Computed values

Compound	Symmetry	System	Functional	Mean atomic volume [Å³/atom]
RuCoSi4	R-3m	-	DFT (PBE)	14.0
hexagonal Li1 Mg1 Pt4	P-6, no. 174	+1.2% (0001) biaxial strain	PW91	15.5
trigonal Cd1 Mg5 S3 Te3	P3m1, no. 156	-	DFT-LDA	26.9
W2Mo2S7Se	Cm	-1% uniaxial strain along [001]	PBE+D3(BJ)	17.5